[r2SCAN+D3(BJ)-ATM] ordered Hg0.6Zn0.4Se (Cm), Ag on the Hg site (AgHg) (site 2 of 3), 1 in every 9 substituted: substitution energy = 0.60 eV
[MACE-MPA-0 (machine-learned potential)] Ti5GeSb2 (C2/c), In on the Ge site (InGe), 1 in every 4 substituted: substitution energy = 1.66 eV
[PBEsol] K2N2F (P-1), Si on the N site (SiN), 1 in every 14 substituted: substitution energy = 1.44 eV
[HSE06] Ir, substitutional Ge impurity (GeIr), 1 in every 27 substituted: substitution energy = 0.46 eV
[PBEsol] ZnSrSi (P63/mmc), Ga on the Si site (GaSi), 1 in every 8 substituted: substitution energy = 0.43 eV
[r2SCAN] AlYCO (P63mc), Si on the C site (SiC), 1 in every 8 substituted: substitution energy = 1.67 eV
[r2SCAN+rVV10] CsCl-type InRh, Mn on the Rh site (MnRh), 1 in every 16 substituted: substitution energy = 2.15 eV
[HSE06] thortveitite-type In2Si2O7, Y on the In site (YIn), 1 in every 8 substituted: substitution energy = -5.62 eV
[r2SCAN+rVV10] GaFe8Sc3 (Cm), Pt on the Fe site (PtFe) (site 1 of 4), 1 in every 24 substituted (remark: doubtful: it includes the strain energy of another functional's geometry): substitution energy = -1.77 eV
[PBEsol] ordered Ba0.5Sr0.5Cl2 (R-3m), O on the Cl site (OCl) (10-fold site), 1 in every 16 substituted: substitution energy = 2.49 eV
[PBEsol] V2Cu2MgO8 (C2/m), Cl on the O site (Cl(O)) (next to 2 Cu and 1 V), 1 in every 16 substituted (remark: not the ground state): substitution energy = 1.35 eV
[PBEsol] Cu (Fm-3m), As substituting for Cu, 1 in 27 (remark: doubtful): substitution energy = 0.20 eV
[PET-OMat-S (machine-learned potential)] ZnAgYLa (F-43m), Ni on the Ag site (NiAg), 1 in every 8 substituted: substitution energy = -0.01 eV
[r2SCAN] Ga3Ir4V (C2/m), Cd on the Ga site (Cd(Ga)) (next to 8 Ir and 4 V), 1 in every 12 substituted: substitution energy = 1.57 eV
[r2SCAN] BiPd9Nb2 (P4/mmm), W on the Nb site (WNb), 1 in every 4 substituted: substitution energy = 2.08 eV
[mBEEF] Sn2Mn (I4/mcm), Be on the Sn site (BeSn), 1 in every 16 substituted (remark: doubtful: it includes the strain energy of another functional's geometry): substitution energy = 1.24 eV
[LDA] PuH3 (P63/mmc), La on the Pu site (LaPu), 1 in every 6 substituted: substitution energy = -0.58 eV
[optB88-vdW] Bi2Ba2O7 (Imma), Sr on the Ba site (SrBa) (site 2 of 2), 1 in every 8 substituted (remark: doubtful: it includes the strain energy of another functional's geometry): substitution energy = -0.01 eV
[PBEsol] Ga7AlP6As2 (Cmm2), Sn substituting for As, 1 in 4: substitution energy = 1.54 eV
[r2SCAN+SOC] Pb7S2Se5 (C2/m), Bi on the S site (BiS), 1 in every 6 substituted (remark: doubtful: it includes the strain energy of another functional's geometry): substitution energy = 2.07 eV
[HSE06] Zn2Sn2PAs3 (C2), Si substituting for P, 1 in 4 (remark: doubtful: it includes the strain energy of another functional's geometry): substitution energy = 1.72 eV
[AM05] NiHf6Te2 (P31m), Br on the Te site (BrTe), 1 in every 6 substituted (remark: doubtful: it includes the strain energy of another functional's geometry): substitution energy = 1.75 eV
[BEEF-vdW] Ru2Ca2O7 (I41/amd), Zn on the Ru site (ZnRu), 1 in every 8 substituted: substitution energy = 1.30 eV
[r2SCAN] MnSc3S6 (R3), La on the Sc site (LaSc) (site 1 of 3), 1 in every 9 substituted: substitution energy = -0.35 eV
[BEEF-vdW] YB2C2 (I4/mcm), Ta on the Y site (TaY), 1 in every 8 substituted: substitution energy = 3.73 eV
[r2SCAN+rVV10+SOC] ordered Hf0.5Zr0.5NbSn (I4mm), Sb on the Sn site (SbSn) (next to 4 Hf, 4 Nb and 1 Zr), 1 in every 10 substituted (remark: doubtful: it includes the strain energy of another functional's geometry): substitution energy = -0.56 eV
[PBEsol] majindeite (Mo3Mg2O8), Ge on the O site (GeO) (next to 2 Mg and 2 Mo), 1 in every 16 substituted (remark: doubtful: the cell's symmetry or starting geometry may have kept it from a lower structure): substitution energy = 5.94 eV
[PBEsol] ordered Hf0.6Ti0.4C (C2/m), Nb on the Ti site (NbTi), 1 in every 6 substituted: substitution energy = 0.05 eV
[LDA] CaGe2O5 (P-1), Re substituting for Ge (site 1 of 3), 1 in 8 (remark: doubtful: it includes the strain energy of another functional's geometry): substitution energy = 2.02 eV
[r2SCAN+SOC] Sc4PtCu2Ga (R-3m), Zr substituting for Sc (14-fold site), 1 in 16 (remark: doubtful: it includes the strain energy of another functional's geometry): substitution energy = 0.49 eV
[rMS-RPBEl] AlWC2 (P3m1), N on the C site (NC) (next to 1 Al and 3 W), 1 in every 18 substituted (remark: doubtful: it includes the strain energy of another functional's geometry): substitution energy = -0.97 eV
[SevenNet-0+D3(BJ) (machine-learned potential)] Ga5Al3P5As3 (P1), Si substituting for Al (next to 1 As, 1 Ga and 2 P), 1 in 6: substitution energy = 0.36 eV